DFT results

Calculations on the gas-phase dissociative ionization e⁻ + GeCl4(PMe3) → GeCl4 + PMe3⁺ + 2 e⁻ with ωB97M-V//ωB97X-D3(BJ) (remark: not checked against measurements) yield a thermochemical onset at 0 K of 8.14 eV.
Calculations on an O atom (neighbours Zn at 1.90 Å (which has 4 O), Zn at 1.94 Å (4 O), Zn at 1.98 Å (4 O), In at 2.12 Å (4 O); 2.99 Å from the defect) at an O vacancy (charge +1; the missing O was bonded to 3 In; nearest metals In at 1.9 Å, In at 2.0 Å, In at 2.2 Å, Zn at 3.1 Å and In at 3.2 Å) in amorphous InGaZnO4 with HSE06 on r2SCAN geometries (remark: not checked against measurements; a learned potential made the glass; it may ionize in a larger cell; this form is never the stable one in HSE06) yield a ¹⁷O isotropic hyperfine coupling constant of -72.8 MHz, a ¹⁷O hyperfine tensor eigenvalue closest to zero of -59.2 MHz, a principal ¹⁷O HFCC (middle in magnitude) of -59.4 MHz and a largest-magnitude principal component of the oxygen-17 hyperfine interaction of -99.8 MHz.
With transition-state theory on r2SCAN+rVV10, we obtain for the reaction MoCl5 → MoCl4* + Cl* at a full inhibitor layer of aniline (bound by aniline + OH* → C6H6N* + H2O; 2.7 per nm²), less one molecule per cell, on amorphous MoO3 surface bearing 4.1 OH groups per square nanometer, a model of the native oxide on Mo metal (cell footprint 1.46 nm², gas pressure set to 10 Pa) (remark: not checked against measurements; a structure isn't fully relaxed; from a constrained structure, not a true saddle; one patch of a glass that a learned potential made; the product can fall back, so it assumes a further step that takes 1 s; with estimated vibrations) a common logarithm of the net per-site reaction rate in s⁻¹ at 250 °C, competition from other reactions ignored of -1.3, a common logarithm of the net per-site reaction rate in s⁻¹ at 400 °C, competition from other reactions ignored of -1.6 and a common logarithm of the net per-site reaction rate in s⁻¹ at 550 °C, competition from other reactions ignored of -3.6.
With r2SCAN-D4//ωB97X-D3(BJ), we obtain for the gas-phase dissociative electron attachment e⁻ + SiMe(OMe) → Si(OMe)⁻ + CH3 (remark: not checked against measurements) a thermochemical onset at 0 K of 2.28 eV.
With PBE0-D3(BJ)/SMD//B3LYP-D4 with no outer waters, we obtain for the aqueous conversion of [Cd(C6H4O2)(H2O)3] (distorted square pyramidal, singlet, ligand bound by 2 phenolic O) to [Cd(C6H5O2)(OH)(H2O)3] (trigonal bipyramidal, singlet, ligand bound by 1 phenolic O, protonated at phenolic O) (balanced by liquid water; ligand, in any protonation state: catecholate) (remark: not checked against measurements) a ΔG°(25 °C) of 22.0 kJ/mol.
With DFT-PBEsol, we obtain for an isolated Au adatom on Cu(111) under 1.5% biaxial tensile strain (remark: the same calculation in r2SCAN+rVV10 missed its lab check on metal adatoms) an adsorption energy relative to the free atom (negative = bound) of -3.366 eV.
With r2SCAN+rVV10, we obtain for a free-standing (100) film of 6 cation layers cut from polar orthorhombic (Pca21) ZrO2 (polar axis c, with 2 × (O replaced by 2 F) on each face per 26 Å² cell) (remark: not checked against measurements) an avg. cation Bader charge, cation layer no. 1 from surface, avg. of both faces of 2.77 e, an avg. cation Bader charge, cation layer no. 2 from surface, avg. of both faces of 2.68 e and an avg. cation Bader charge, cation layer no. 3 from surface, avg. of both faces of 2.68 e.
Calculations on gaseous B(OiPr)3 (name: triisopropoxyborane) with binary-encounter-Bethe (BEB) theory on Hartree-Fock orbitals with an ωB97M-V threshold (remark: not checked against measurements) yield a Maxwellian-averaged ionization rate coefficient at an electron temperature of 2 eV of 3.5e-16 m³/s, a Maxwellian-averaged ionization rate coefficient at an electron temperature of 3 eV of 3.5e-15 m³/s, a Maxwellian-averaged ionization rate coefficient at an electron temperature of 5 eV of 2.8e-14 m³/s and a Maxwellian-averaged ionization rate coefficient at an electron temperature of 10 eV of 1.7e-13 m³/s.
Calculations on a substitutional Cl impurity at the O site in MgO (lowest-energy configuration for each charge state) with DFT (r2SCAN) (remark: not checked against measurements) yield a relaxation volume of the defect with charge +1, electron chemical potential at the VBM of 14.1 Å³, a relaxation volume (charge state +1, electron reservoir at the CBM) of 23.9 Å³, a slope of defect formation energy vs. (001) biaxial tensile strain, charge state +1, Fermi level at VBM of -204 meV/% and a strain coefficient of the formation energy for uniaxial stress along [110], tension positive, charge state q = +1, E_F = VBM of -97 meV/%.
With DFT (r2SCAN), we obtain for Cu at the Ir(111)/α-quartz SiO2(0001) coincidence interface with O-terminated SiO2 (on the most open Ir position, 1 solute per 0.83 nm², 13:4 surface-cell ratio, 13.9° in-plane rotation, SiO2 under -0.4% and -0.4% strain) (remark: not checked against measurements; an idealized interface, with no sites tried inside the SiO2; the partner has distorted) a solute segregation energy, referenced to a substitutional site in bulk Ir (negative values favour segregation) of -0.94 eV.
Calculations on a Ga atom (with a share of the trapped electrons; neighbours O at 1.86, 1.90 and 1.94 Å; nearest metal In at 2.76 Å; 3.07 Å from the defect) at interstitial H (charge -1; as a hydroxyl; nearest metals Zn at 2.7 Å, Ga at 2.7 Å, Zn at 2.7 Å, In at 2.8 Å and In at 3.0 Å) in amorphous mixed oxide of indium, gallium and zinc in the atomic proportions 4:2:3 with r2SCAN ΔSCF (remark: not checked against measurements; a learned potential made the glass; metals trap two of the electrons, and in HSE06 such forms are almost never as stable as charge +1; includes a lasting rearrangement of the glass; without the cell's charged background, about 0.2 eV higher per unit of positive charge) yield an E_B(Ga 2p) − ⟨E_B(Ga 2p, defect-free film)⟩ of -0.25 eV.
Calculations on gaseous isoprene (name: 2-methyl-1,3-butadiene) with binary-encounter-Bethe (BEB) theory on Hartree-Fock orbitals with an ωB97M-V threshold (remark: not checked against measurements) yield a Maxwellian-averaged ionization rate coefficient at an electron temperature of 2 eV of 3.7e-16 m³/s, a Maxwellian-averaged ionization rate coefficient at an electron temperature of 3 eV of 2.6e-15 m³/s, a Maxwellian-averaged ionization rate coefficient at an electron temperature of 5 eV of 1.6e-14 m³/s and a Maxwellian-averaged ionization rate coefficient at an electron temperature of 10 eV of 8.2e-14 m³/s.
With RPBE//rev-vdW-DF2, we obtain for the elementary step Al(CH3)Cl* + * → Al(CH3)* + Cl* on Ru(0001) a reaction barrier measured from the adsorbed reactant of 0.04 eV.
With r2SCAN+rVV10, we obtain for one Au atom on free-standing pristine hexagonal bilayer SiO2 (at its deepest site) a distance from the sheet's mid-plane of 0.00 Å, a q_Bader(Au) of -0.02 e, a site-projected moment of Au (Hirshfeld scheme) of 0.64 μB, a total magnetic moment of 1 μB, a minimum Au–O distance of 3.08 Å and a minimum Au–Si distance of 3.44 Å.
Calculations on an excess oxygen atom in a-MoN (one cell, most stable site, distances to neighboring Mo atoms 2.07, 2.07, 2.15 and 2.22 Å, without ZPE correction) with RPBE on rescaled r2SCAN geometries (remark: not checked against measurements; a learned potential made the glass) yield a solution energy E_sol at the lowest-energy site (per atom, referenced to triplet O2 gas) of -2.12 eV.
With LAK on r2SCAN geometries, we obtain for a Ga atom (with a share of the trapped electrons; neighbours O at 1.85, 1.87 and 1.91 Å; nearest metal In at 2.69 Å; 5.87 Å from the defect) at interstitial H (charge -1; as a hydroxyl; nearest metals Zn at 2.5 Å, In at 2.6 Å, In at 2.6 Å, Zn at 2.9 Å and Ga at 3.0 Å) in amorphous mixed oxide of indium, gallium and zinc in the atomic proportions 2:2:1 (remark: such values missed their lab check; a learned potential made the glass; metals trap two of the electrons, and in HSE06 such forms are almost never as stable as charge +1; includes a lasting rearrangement of the glass) a ⁷¹Ga C_Q of -17.2 MHz and an asymmetry parameter of the nuclear quadrupole interaction of 0.55.
With r2SCAN+rVV10, we obtain for HF-adsorbed aminated monoclinic HfO2(001) (7.6 HF/nm² on a surface with 3.8 bridging NH2/nm² and 3.8 bridging OH/nm²) (1.05 nm² supercell) (remark: a rebuilt layer, which a real surface needn't reach; from a provisional projection; the starting surface has a lower form) a mean ICOHP per F-Hf bond, added F with 2 Hf neighbors of -3.61 eV and a ⟨ICOBI⟩(F–Hf), added F, CN_Hf = 2 of 0.36.
With transition-state theory on optB88-vdW//r2SCAN+rVV10 (no better than guessing on published processes), we obtain for the initial uptake of tricarbonyl(trimethylenemethane)ruthenium after the inhibitor 2,2,6,6-tetramethyl-3,5-heptanedione (enol) (100 Pa; a full layer wherever it stays) on pair of bare Ru(0001) and, as its reference, amorphous SiO2 with 4.1 OH/nm² (p_precursor = 10 Pa) (remark: r2SCAN+rVV10 missed its lab check on sticking probabilities; first steps on ideal surfaces, not a film's selectivity; one patch of a glass that a learned potential made; the limits are for a further step that takes 1 s or no time; the reference surface relaxed to a lower form; the slab has a lower form; this approach missed its lab check on selectivity; uptake on Ru(0001) is rough; uptake on SiO2 is rough) a lower bound on log10 of the ratio of uptake rates, Ru(0001) to SiO2, at 250 °C of 0.4, a lower bound on log10 of the ratio of uptake rates, Ru(0001) to SiO2, at 350 °C of 0.5, an upper limit of log10(R_Ru(0001)/R_SiO2) for uptake at 250 °C of 3.0 and an upper limit of log10(R_Ru(0001)/R_SiO2) for uptake at 350 °C of 2.6.
Calculations on Ta(CH2)(CH3)2Cl2 adsorbed on Si-terminated TaSi2(10-12) with rev-vdW-DF2 yield a smallest bond length between Ta of the adsorbate and Si of the surface of 2.78 Å, a shortest bond between an Ta atom of the adsorbate and an Ta atom of the surface of 3.10 Å, a smallest bond length between C of the adsorbate and Si of the surface of 1.87 Å, a smallest bond length between C of the adsorbate and Ta of the surface of 2.47 Å, a smallest bond length between H of the adsorbate and Ta of the surface of 2.04 Å and a smallest bond length between Cl of the adsorbate and Si of the surface of 2.21 Å.
Calculations on polar orthorhombic (Pca21) ZrO2 with Sr on 3.12% of the cation sites and compensating vacancies on 1.56% of the O sites ((111) epitaxial film, +3% biaxial strain, alloy modeled by one Zr31SrO63 SQS) with DFT (LDA) (remark: not checked against measurements) yield an a lattice parameter of 5.268 Å, a b lattice parameter of 5.087 Å and a c-axis length of 5.098 Å.
With r2SCAN ΔSCF on r2SCAN+rVV10 geometries, we obtain for a Si atom (in C3H7ClSi; bonded to C and Cl, and to 2 Co of the surface) of reacted Si(nPr)Cl3 (split into C3H7ClSi (on Co) and 2 × Cl (on Co)) on adsorbate-free Co (0001) facet (adsorbate coverage of 1.19 per nm²) (remark: its lab check passed, but had no case like this; other products may be lower) a Si 2p3/2 BE (vs. E_F, one-point calibration to experiment) of 99.73 eV.
With r2SCAN + harmonic transition-state theory, we obtain for interstitial O (O_{i}) diffusion in cubic AuAl2 (Fm-3m, no. 225) (at 1 bar O2, assuming a dilute solution and no compound formation) (remark: not checked against measurements; beyond the dilute limit, so only a formal value) a log10 permeability in atoms/(m·s) at 100 °C of 39.0, a log10 permeability in atoms/(m·s) at 400 °C of 29.6 and a log10 permeability in atoms/(m·s) at 800 °C of 25.3.
Calculations on the band of the symmetric Mo-O stretch of O bonded to Mo (one mode per cell) at the reacting site after the step Si-H* + MoO2Cl2 → Si-MoO2Cl* + HCl on hydrogen-terminated silicon (111) with one hydrogen atom on every surface atom (1.2 nm² surface cell) with rev-vdW-DF2 (remark: the product may have lower forms) yield an ω_harm of 975 cm^-1.
Calculations on gaseous MoSCl2⁻ (quartet, anion of: dichlorosulfidomolybdenum) with ωB97X-D3(BJ) yield a net atomic charge of molybdenum in the Hirshfeld scheme of 0.29 e, a net atomic charge of sulfur in the Hirshfeld scheme of -0.54 e, a net charge on each Cl atom from Hirshfeld population analysis of -0.37 e, a Hirshfeld spin population on the Mo atom of 2.69, a Hirshfeld spin population on the S atom of 0.12 and a Hirshfeld spin population on each Cl atom of 0.10.
With r2SCAN+rVV10//rev-vdW-DF2, we obtain for the reaction Al(CH3)2ClF* → Al(CH3)2F* + Cl* on Al/Rh-terminated RhAl(110) (remark: the same calculation in rev-vdW-DF2 missed its lab check) a reaction barrier measured from the adsorbed reactant of 0.43 eV.
With RPBE//rev-vdW-DF2, we obtain for the reaction Hacac* → acac* + H* on Mo(110) (Hacac: acetylacetone (enol), acac: acetylacetonate) (remark: not checked against measurements) a reaction energy E_rxn, non-interacting separate adsorbates of -1.26 eV.
With ωB97M-V//ωB97X-D3(BJ), we obtain for the gas-phase dissociation PdCp(allyl)⁻ (rearranged) → PdCp⁻ (rearranged) + allyl (remark: not checked against measurements) an energy of dissociation at 0 K of 2.07 eV.
With PBE0-D3(BJ), we obtain for the gas-phase reaction HfCl3(NH2) → HfCl2(NH2) + Cl a d_reactant(Hf-Cl), leaving ligand of 2.327 Å, a total Wiberg-Mayer bond order to the dissociating ligand of 1.00, a k_rel (relaxed force constant) of the bond undergoing dissociation of 243 N/m, a Bader charge of the leaving ligand in the reactant of -0.64 e and an electronic dissociation energy to unrelaxed fragments of 534 kJ/mol.
Calculations on a Ga atom (with a share of the trapped electrons; neighbours O at 1.95, 1.95, 2.04 and 2.05 Å; nearest metal Ga at 2.42 Å; 2.61 Å from the defect) at interstitial H (charge -1; as a hydroxyl; nearest metals Ga at 2.6 Å, Ga at 2.6 Å, Ga at 2.8 Å, Ga at 2.9 Å and Ga at 3.1 Å) in amorphous form of Ga2O3 with r2SCAN ΔSCF (remark: not checked against measurements; a learned potential made the glass; metals trap two of the electrons, and in HSE06 such forms are almost never as stable as charge +1; includes a lasting rearrangement of the glass; without the cell's charged background, about 0.2 eV higher per unit of positive charge) yield an E_B(Ga 2p) − ⟨E_B(Ga 2p, defect-free film)⟩ of -0.72 eV.
Calculations on the gas-phase dissociative ionization e⁻ + SnCl2(NEt2) → SnCl2⁺ + NEt2 + 2 e⁻ with PBE0-D3(BJ)//ωB97X-D3(BJ) (remark: not checked against measurements) yield a thermochemical onset at 0 K of 10.91 eV.
With DD-r2SCAN, we obtain for Be on Si's site in 4H-SiC (P63mc) (in its lowest form at each charge) (remark: not checked against measurements) a relaxation volume of the defect with charge -2, electron chemical potential at the VBM of -0.3 Å³, a relaxation volume (charge state -2, electron reservoir at the CBM) of -1.3 Å³, a slope of defect formation energy vs. (001) biaxial tensile strain, charge state -2, Fermi level at VBM of 73 meV/% and a strain coefficient of the formation energy for uniaxial stress along [100], tension positive, charge state q = -2, E_F = VBM of 29 meV/%.
With LAK on r2SCAN geometries, we obtain for a Zn atom (bonded to 4 O; 3.21 Å from the defect) at an O vacancy (charge 0; the missing O was bonded to 1 In and 2 Ga; nearest metals Ga at 1.6 Å, Ga at 1.6 Å, In at 2.1 Å, Zn at 3.2 Å and In at 3.2 Å) in amorphous mixed oxide of indium, gallium and zinc in the atomic proportions 2:1:1 (remark: such values missed their lab check; a learned potential made the glass; the sign means little, as η is near 1) an electric quadrupole interaction constant C_Q(⁶⁷Zn) of -26.5 MHz.